Simulation summary

Compound & Symmetry & System & Theory & Remark & ¹⁷⁷Hf Fermi contact hyperfine interaction [MHz] & ¹⁷⁷Hf anisotropic hyperfine parameter b (A∥ = a + 2b) [MHz] \\
\hline
monoclinic HfO2 & P21/c & B on Hf's site, charge +1, spin 1, about C1 symmetry, nucleus: Hf with 7 O at 2.02 to 2.34 Å, 4.03 Å from the atom with the most spin & HSE06 & a lower, rearranged state exists; the isotropic part lacks core polarization & -17.0 & 0.50 \\